A neutral vacancy on the Sb sublattice (site 6 of 8) in ordered In0.625Al0.375Sb (space group Cm) (pure-element reservoirs, 48-atom supercell) was studied in MS-PBEl (remark: doubtful: it includes the strain energy of another functional's geometry), where its formation enthalpy equals 1.94 eV. Within LDA, a neutral vacancy on the Se sublattice (next to 3 Bi) in BiGaSe3 (space group P-1) (pure-element reservoirs, 30-atom supercell) (remark: doubtful: it includes the strain energy of another functional's geometry) is found to have a formation enthalpy of 1.14 eV. A neutral Rh vacancy in Mg5RhAg (space group P4/mmm) (28-atom cell, from the pure elements) was studied in HSE06 (remark: doubtful: it includes the strain energy of another functional's geometry), where its formation enthalpy equals 2.23 eV. Within HSE06, a neutral vacancy on the Cu sublattice (site 2 of 3) in Pt2NiCu5 (space group Pbam) (pure-element reservoirs, 32-atom supercell) (remark: doubtful: it includes the strain energy of another functional's geometry) is found to have a formation enthalpy of 1.29 eV. Within MACE-MPA-0 (machine-learned potential), a neutral vacancy on the O sublattice (site 4 of 5) in Sc3IrO7 (space group C222_1) (pure-element reservoirs, 44-atom supercell) (remark: not the ground state) is found to have a formation enthalpy of 2.09 eV. Within r2SCAN+D3(BJ), a neutral vacancy on the Se sublattice (site 2 of 3) in ordered ZnS0.25Se0.75 (space group P3m1) (pure-element reservoirs, 32-atom supercell) is found to have a formation enthalpy of 3.95 eV. Within PBEsol, a neutral S interstitial in Sb2STe2 (space group Cm) (30-atom cell, from the pure elements) (remark: doubtful: it includes the strain energy of another functional's geometry) is found to have a formation enthalpy of 0.90 eV. Within r2SCAN, a neutral vacancy on the Sc sublattice (8-fold site) in Sc3Ir2Cu (space group P4/mmm) (pure-element reservoirs, 24-atom supercell) is found to have a formation enthalpy of 4.30 eV. A neutral vacancy on the Ni sublattice (next to 1 Al and 11 Ni) in Ni8Al (space group I4/mmm) (Ni-rich case, periodic cell with 27 atoms) was studied in r2SCAN, where its formation enthalpy equals 1.76 eV. Neutral O in an interstitial position in Ti2Pt9Ge (space group P4/mmm) (pure-element reservoirs, 24-atom supercell) was studied in HSE06 (remark: doubtful: it includes the strain energy of another functional's geometry), where its formation enthalpy equals 5.11 eV. Within PBEsol, a neutral Mg-on-Cd antisite (site 2 of 2) in Mg5Cd3S8 (space group P-4) (32-atom cell, from the pure elements) is found to have a formation enthalpy of -1.58 eV. A neutral vacancy on the P sublattice in Ca3AsP2 (space group P-62m) (pure-element reservoirs, 36-atom supercell) was studied in PBEsol (remark: doubtful), where its formation enthalpy equals 2.01 eV. Neutral antisite Ga on the Mg sublattice in Mg2TiGa (space group P4/mmm) (pure-element reservoirs, 32-atom supercell) was studied in PBEsol, where its formation enthalpy equals -0.83 eV. A neutral As vacancy (site 2 of 7) in In3Al5PAs7 (space group Pm) (32-atom cell, from the pure elements) was studied in SCAN (remark: doubtful: it includes the strain energy of another functional's geometry), where its formation enthalpy equals 3.53 eV. Within HSE06, a neutral vacancy on the La sublattice (site 4 of 4) in CaLa9Y2 (space group P4/mmm) (pure-element reservoirs, 24-atom supercell) (remark: doubtful: it includes the strain energy of another functional's geometry) is found to have a formation enthalpy of 1.40 eV. Within MS-PBEl, a neutral Hg interstitial in Fr2HgF6 (space group Fm-3m) (36-atom cell, from the pure elements) (remark: doubtful: it includes the strain energy of another functional's geometry) is found to have a formation enthalpy of -4.76 eV. Within optB88-vdW, neutral interstitial Rh in YRhAu2 (space group I4/mmm) (pure-element reservoirs, 36-atom supercell) (remark: doubtful: it includes the strain energy of another functional's geometry) is found to have a formation enthalpy of 4.09 eV. Neutral antisite W on the Te sublattice in ordered W0.25Mo0.75Se1.5Te0.5 (space group Imm2) (pure-element reservoirs, 24-atom supercell) was studied in r2SCAN+rVV10, where its formation enthalpy equals 5.05 eV. A neutral vacancy on the Ti sublattice (8-fold site) in Ti3MnPd4 (space group P4/mmm) (pure-element reservoirs, 32-atom supercell) was studied in PBEsol, where its formation enthalpy equals 2.61 eV. A neutral vacancy on the Ge sublattice (5-fold site) in Ca2PdCu4Ge3 (space group P-4m2) (pure-element reservoirs, 30-atom supercell) was studied in MACE-MPA-0 (machine-learned potential), where its formation enthalpy equals 0.93 eV. Within optB88-vdW, neutral C in an interstitial position in Mg5Y (space group R32) (Mg-rich case, periodic cell with 24 atoms) (remark: doubtful: it includes the strain energy of another functional's geometry) is found to have a formation enthalpy of 0.25 eV. Within HSE06, a neutral vacancy on the S sublattice (site 1 of 2) in La5AgS8 (space group I-4) (pure-element reservoirs, 28-atom supercell) is found to have a formation enthalpy of 3.06 eV. A neutral vacancy on the Ti sublattice (site 3 of 3) in TaTi5C4Si2 (space group P-3m1) (pure-element reservoirs, 48-atom supercell) was studied in HSE06 (remark: doubtful: it includes the strain energy of another functional's geometry), where its formation enthalpy equals 8.24 eV. Within SCAN, a neutral Mg vacancy (site 2 of 4) in Mg4Sn3Ge3O16 (space group P3m1) (26-atom cell, from the pure elements) (remark: doubtful: it includes the strain energy of another functional's geometry) is found to have a formation enthalpy of 10.61 eV.